Computed values

reaction Sc(acac)* → Sc* + acac* on Sc/Si-terminated ScSi(010) (axes c < a < b), acac: acetylacetonate
functional: RPBE//rev-vdW-DF2
remark: this method puts whole depositions too far uphill; the program warned about an electronic state
ΔE of reaction with adsorbates at infinite separation: 2.48 eV

beta-Ga2O3 (C2/m), Be migration by the vacancy mechanism, path: the lowest for long-range travel along one line, on Ga's site, paired with a vacancy of Ga, charge -4
functional: r2SCAN
remark: the pair may not be bound; not checked against measurements
migration energy barrier: 1.65 eV

amorphous InGaZnO4 of low density (5.24 g/cm³), In atom (neighbours O at 2.11, 2.13, 2.14, 2.17, 2.24 and 2.26 Å; nearest metal In at 2.98 Å; 3.39 Å from the defect) at interstitial H (charge 0; as H on metal; nearest metals Zn at 1.7 Å, Zn at 2.3 Å, Zn at 2.9 Å, Ga at 3.1 Å and In at 3.4 Å)
functional: LAK on r2SCAN geometries
remark: a learned potential made the glass; the isotropic part lacks core polarization; this form is never the stable one in HSE06
isotropic hyperfine constant A_iso of ¹¹⁵In: -24.9 MHz
¹¹⁵In hyperfine interaction along the principal axis of weakest coupling: -24.3 MHz
principal ¹¹⁵In hyperfine coupling constant of intermediate magnitude: -24.9 MHz
¹¹⁵In HFCC (largest-magnitude principal component): -25.5 MHz

monolayer CuInP2S6 in the CuInP2S6-type structure, +4% equibiaxial strain, geometry optimization from a polar initial guess, dipole moment upward
functional: r2SCAN
remark: not checked against measurements
energy of the valence band top measured from the vacuum level above: -6.156 eV
conduction band minimum relative to the top vacuum level: -4.564 eV

Ge replacing one Ni atom at a depth of 0.7 Å in Ni-terminated δ-Ni2Si(100), lattice constants ordered b < a < c, germanium displaced from the site upon relaxation
functional: rev-vdW-DF2
remark: this method missed its lab check on pure metals; reference state: a host atom moved far off its site
ΔE_seg (this site minus the equivalent site at 3.8 Å depth): -1.34 eV

amorphous In-Ga-Zn-O (In:Ga:Zn = 2:3:1), H atom (no metal; nearest O at 2.27 and 2.44 Å; H at 0.748 Å) at an O vacancy holding two H (charge +1; as H2; the missing O was bonded to 1 In, 2 Ga and 1 Zn; nearest metals Ga at 2.1 Å, Ga at 2.3 Å, In at 2.4 Å, Zn at 2.8 Å and Ga at 3.4 Å)
functional: LAK on r2SCAN geometries
remark: a learned potential made the glass; this form is never the stable one in HSE06
l = 0 component of the spin population in the atom's PAW augmentation sphere: 0.005 electrons

amorphous Al2O3 with 7.2 F/nm², reaction Al* + 3 F* + 3 Hhfac(g) → Al vacancy + Al(hfac)3(g) + 3 HF(g) at a top Al atom (originally bonded to 2 O and 2 F), 1.11 nm² supercell
functional: rev-vdW-DF2//r2SCAN+rVV10
remark: r2SCAN+rVV10 missed its lab check on which materials etch; one patch of a glass that a learned potential made; the surface is metastable, as it has a lower form
energy change of the overall reaction per etched atom: 1.54 eV

CH2NH2 on the Co/Si-terminated (100) surface of CoSi
functional: rev-vdW-DF2
Bader net charge Q_ads: -0.49 e
ΔΦ_ads at an area of 1.17 nm² per adsorbate: -0.73 eV
highest adsorbate normal-mode frequency (harmonic approximation): 3411 cm-1

α-quartz SiO2(10-10) with 7.6 vicinal silanols per nm², adsorbed product of the step O-H* + HfCl4 → O-HfCl3* + HCl, coverage = 0.76/nm2
functional: r2SCAN on r2SCAN+rVV10 geometries
remark: the product may have lower forms
adsorbate-induced vacuum level shift relative to the adsorbate-free surface: 0.48 eV

the reaction OSiO* → SiO* + O* on Mo(110)
functional: harmonic transition-state theory on optB88-vdW//rev-vdW-DF2
remark: the same calculation in rev-vdW-DF2 missed its lab check on barriers
log10(kf/s⁻¹) at 200 °C: 10.7
log10(kf/s⁻¹) at 300 °C: 11.1
log10(kf/s⁻¹) at 400 °C: 11.3
log10 of the reverse reaction rate per site in s⁻¹ at unit coverages and 300 °C: 6.5

wurtzite GaN with 33.3% Zn and 16.7% Ta on the cation sublattice, relaxed lattice parameters and positions (zero stress), one Ga24Zn16Ta8N48 SQS, no configurational averaging
functional: PBEsol
remark: the same calculation in r2SCAN+rVV10 missed its lab check
ε∞,⊥: 6.98
high-frequency dielectric constant parallel to the c axis: 7.38

180° domain wall on the (10-10) plane in wurtzite AlN, zigzag IDB*, -2% biaxial strain in the c-plane
functional: LDA on r2SCAN+rVV10 geometries
remark: not checked against measurements
wall energy: 293 mJ/m²
Peierls energy barrier for one-step translation of the whole domain wall: 648.3 mJ/m²

gas-phase reaction SiF3(NiPr2) → SiHF3 + iPrN=CMe2
functional: ωB97M(2)//PBE0-D3(BJ)
remark: not checked against measurements
Δ‡H at 298 K (one step): 278.2 kJ/mol

amorphous In-Ga-Zn-O (In:Ga:Zn = 1:1:2), O atom (bonded to 2 Ga and 1 Zn; 3.51 Å from the defect) at interstitial H (charge -1; as H on metal; nearest metals Zn at 1.8 Å, In at 1.9 Å, Zn at 2.9 Å, Ga at 3.0 Å and Zn at 3.2 Å)
functional: LAK on r2SCAN geometries
remark: such values missed their lab check; a learned potential made the glass; usually not the lowest form at this charge
¹⁷O C_Q: 3.81 MHz

[BF4]⁻(aq), singlet with a tetrahedral ligand arrangement
functional: B3LYP-D4/C-PCM with no outer waters
highest harmonic frequency: 1018 cm-1

NiSi (Pnma), MnP-type structure, axes b < a < c, in tension along [010], other stresses relaxed
functional: r2SCAN
length of the most stretched Si–Si bond at 0% tensile strain: 2.646 Å
length of the most stretched Si–Si bond at 1% tensile strain: 2.655 Å
length of the most stretched Si–Si bond at 2.5% tensile strain: 2.671 Å
length of the most stretched Si–Si bond at 5% tensile strain: 2.700 Å
length of the most stretched Si–Si bond at 7.5% tensile strain: 2.732 Å
length of the most stretched Si–Si bond at 8.8% tensile strain: 2.747 Å

bare W(110) following hydrogen adsorption, 1.2 × 10¹⁴ cm⁻² H added, 0.85 nm² supercell
functional: r2SCAN+rVV10
remark: this method missed its lab check on level shifts
vacuum level relative to the Fermi level: 4.91 eV
shift in work function (ΔΦ) caused by the surface modification: -0.03 eV

the aqueous cleavage of the Si-N bond of Si(NH2)F2-N(SiH3)2 (a cluster model of silicon nitride) by water (helped by H3PO4), 3 further explicit waters, etchant at 1 mol/L, associative path
functional: ωB97M-V/SMD//B3LYP-D4
remark: this method missed its lab check; probably overstates the barrier, as another protonated group would leave first; ωB97M-V's Si-N barriers are far below those from measured etch rates
Gibbs free energy of activation ΔG‡ at 25 °C for the greatest climb from the reactants or any previously reached minimum (whether or not on the path): 64.9 kJ/mol
log10 of the per-bond transition state theory rate in s⁻¹ at 25 °C in 1 M etchant: 1.4

gaseous MoOCl⁺, triplet, cation of: chlorooxomolybdenum
functional: ωB97X-D3(BJ)
Mo–O distance: 1.610 Å
Mo–Cl distance: 2.201 Å
bond angle ∠(Cl–Mo–O): 120 degrees

HfZrO4 (Pc), Mg on Hf's site next to N on O's site, an ordered alloy, in its lowest form at each charge
functional: HSE06
remark: not checked against measurements
E(+3/+2) - E_VBM: 1.35 eV
linear pressure coefficient of ε(+3/+2) − E_VBM: -24 meV/GPa
pressure coefficient of the (+3/+2) transition level relative to the conduction band, as depth below the CBM: 34 meV/GPa

cleavage of the Si–O bond by aqueous F⁻ in the SiF3-OSi(OH)2F cluster model of SiO2, with 3 extra explicit water molecules and 1 M etchant, via an associative route
functional: ωB97M-V/C-PCM//B3LYP-D4
remark: this method missed its lab check; the change with temperature is unreliable
log10 of the per-bond transition state theory rate in s⁻¹ at 80 °C in 1 M etchant: 5.0

0.25 ML O(fcc)/Ir(111)-(2×2), surface Ir atom (bonded to 9 Ir, and to P of the adsorbate; 1.1 Å below the adsorbate-free surface's top heavy atom) beside intact adsorbed PH3, coverage = 0.98/nm2
functional: r2SCAN+rVV10
remark: at best metastable, as a reacted form is lower
minimum Ir–Ir bond length: 2.73 Å
upper end of the Ir–Ir bond-length range: 2.78 Å
Ir–P bond length to the adsorbate: 2.24 Å

bare Cu(111) surface, reaction [C4H9S]* + HfCl4 → Cl* + [C4H9S]HfCl3 at a full inhibitor layer of butanethiol (bound by BuSH → C4H9S* + ½ H2; 6.1 per nm²), less one molecule per cell,, at a gas pressure of 10 Pa, in a 1.48 nm² simulation cell
functional: transition-state theory on r2SCAN+rVV10
remark: not checked against measurements; from a constrained structure, not a true saddle; the products lie above the transition state; the top may be a constrained point on the way into the layer; with estimated vibrations
Arrhenius activation energy for reaction from the adsorbed state (250 °C): 0.91 eV
log10 of the first-order pre-exponential factor for reaction of the adsorbed species in s⁻¹ at 250 °C: 12.1
log10 k_fwd (k_fwd in s⁻¹, adsorbed reactant) at 250 °C: 3.3
base-10 logarithm of the reactive sticking coefficient, 250 °C: -9.3

gas-phase dissociative ionization e⁻ + GaMe(OH)2 → GaMe(OH) + OH⁺ + 2 e⁻
functional: ωB97M-V//ωB97X-D3(BJ)
remark: not checked against measurements
thermodynamic energy threshold E_thr at 0 K: 17.42 eV

Zn2SnO4 (P4122), Hf atom occupying a Zn lattice site (Hf_Zn), Wyckoff site 4a, coordination number 6 with O ligands, mean distance 2.13 Å, each chemical potential equal to the energy per atom of the pure element
functional: rev-vdW-DF2 with HSE06 band edges
remark: not checked against measurements
defect formation energy E^f for a mid-gap Fermi level: -6.16 eV
favored charge state for the Fermi level at the gap center: 2 e

aqueous [In(C10H12N2O8)(OH)]²⁻, distorted capped trigonal prismatic, singlet, ligand bound by 2 amine N and 4 carboxyl O; ligand, in any protonation state: ethylenediaminetetraacetate
functional: ωB97M-V/SMD//B3LYP-D4 with no outer waters
E(HOMO): -9.520 eV
LUMO level (possibly a diffuse orbital): 0.648 eV
ΔG_solv (implicit solvent): -806.4 kJ/mol
dipole moment relative to the centre of mass: 20.20 D

the gas-phase reaction LaI3 + H2O → LaI2(OH) + HI
functional: PBE0-D3(BJ)
remark: not checked against measurements
reaction enthalpy at 298 K: 35.0 kJ/mol
reaction entropy at 298 K and 1 bar: 16 J/(mol K)

bond cleavage in Mo(NH2)Br2* yielding Mo(NH)Br2* and H* on the Mo/N-terminated (001) facet of β-phase Mo2N
functional: RPBE//rev-vdW-DF2
Ea from the adsorbed reactant: 1.31 eV

diamond cubic Si (Fd-3m), Co at a substitutional site (Co_Si), charge -2, spin 3/2, about Td symmetry, nucleus: Co with 4 Si at 2.31 Å, part of the defect and with the most spin
functional: PBEsol on HSE06 geometries
remark: not checked against measurements; sensitive to the k-mesh
e²Qq/h (⁵⁹Co): 0.00 MHz

monoclinic-phase (001) HfO2 on top of a-SiO2, Hf atom (bonded to 7 O at 2.04 to 2.48 Å; 2.5 Å from the defect's centre; 1.5 Å into the monoclinic HfO2 from the interface) at an O vacancy (charge +2; 0.2 Å into the monoclinic HfO2 from the interface) in a stack
functional: r2SCAN ΔSCF on HSE06 geometries
remark: atoms' shifts narrowly missed their lab check; one small model of the interface; includes a wider rearrangement of the stack; atoms move off their sites; the defect has rebonded away from its first site; not converged with the cell's size; the frozen core made Hf's shifts 21% too large in test molecules
Hf 4f XPS peak shift on the binding-energy scale, measured from the mean position inside the defect-free monoclinic-phase HfO2: 1.00 eV

CH2CH adsorbed on the Al(CH3)-precovered (6.4 nm⁻²), Al/Ni-terminated NiAl(110) surface, supercell area of 0.94 nm²
functional: RPBE//rev-vdW-DF2
remark: the same calculation in rev-vdW-DF2 missed its lab check on clean surfaces; the layer rearranges into a higher form than its reference, and a lower one may exist
ΔE_form (ref. CH4(g) and H2(g)): 4.20 eV
ΔΔE_ads vs. clean surface (positive = weaker binding): 1.03 eV

N on Si's site with added H near the interface of Al2O3 on Si(001), 3.5 Å into the Si from interface 1, the upper (001) face of Si against Al2O3
functional: HISS
remark: one site in one model; includes a wider rearrangement of the stack; the passivant doesn't stay bonded at the defect; not checked against measurements
binding energy relative to an isolated H atom with the Fermi level at the Si valence band maximum (positive = bound): 2.43 eV